| Crystal | Space group | Method | Remark | net magnetization [μB/atom] |
|---|---|---|---|---|
| BaNbO₃ | P6₃/mmc | r2SCAN+rVV10 | - | 0.00 |
| Mg₃VO₄ | Cmmm | r2SCAN+U | - | 0.00 |
| TiNi₈Ga₃ | Immm | DFT (r2SCAN) | - | 0.00 |
| Pt3TiO8 | P-1 | r2SCAN+U | - | 0.00 |
| VF₂ | Pbca | DFT (r2SCAN) | - | 0.00 |
| Cd₂ZnAlSi₂As₅S | P1 | DFT (r2SCAN) | - | 0.00 |
| PbCdSiS₄ | Fdd2 | r2SCAN+rVV10 | - | 0.00 |
| ZrV2O7 | R-3 | DFT (r2SCAN) | - | 0.00 |
| RhPdAl₂ | Fm-3m | DFT (PBEsol) | - | 0.00 |
| HfRu₂Ir₂Ga₃ | P-4m2 | r2SCAN+rVV10 | - | 0.00 |
| Na4CdP2 | Cc | DFT (r2SCAN) | - | 0.00 |
| GeSiB₂₃As₂₃ | P3m1 | r2SCAN+rVV10 | - | 0.00 |
| LaYNi4As4 | P4/mmm | DFT (r2SCAN) | - | 0.00 |
| K6SrI8 | Fm-3m | DFT (r2SCAN) | - | 0.00 |
| MgAlF₅ | C2/c | DFT (r2SCAN) | - | 0.00 |
| ZnAl₄ | I4/m | revTPSS | - | 0.00 |
| La₅W₂O₁₂ | C2/m | r2SCAN+U | the magnetic order is undecided | 0.05 |
| delafossite LaCuO₂ | R-3m | DFT (r2SCAN) | - | 0.00 |
| Sc₃Ti₃Fe₅Cu₃Sn₄Sb₂ | P3m1 | DFT (r2SCAN) | - | 0.00 |
| BeAlSiO₃N | Pca2₁ | DFT (r2SCAN) | - | 0.00 |
| La2Zn6Ge3 | P-62m | DFT (r2SCAN) | - | 0.00 |
| La₃ThO₅N | P-3m1 | hybrid DFT (HSE06) | - | 0.00 |
| Ba₂Te | Pnma | DFT (r2SCAN) | - | 0.00 |
| RbKFe₂Si₂O₈ | P2₁ | r2SCAN+U+rVV10 | - | 0.00 |
| half-Heusler HfPdSn | F-43m | DFT (r2SCAN) | - | 0.00 |
| PtAl2Te4 | I4/m | HSE06+D3 | - | 0.00 |
| MgAl₄ | P-3m1 | r2SCAN+rVV10 | - | 0.00 |
| SiTe₂ | Fdd2 | DFT (r2SCAN) | - | 0.00 |
| BaLu₂PdO₅ | Pnma | DFT (r2SCAN) | - | 0.00 |
| MgWO₄ | C2/m | r2SCANh | - | 0.00 |
| Y₄P₂S | R-3m | DFT (r2SCAN) | - | 0.00 |
| Hf₃B₄Se | P-6m2 | DFT (r2SCAN) | - | 0.00 |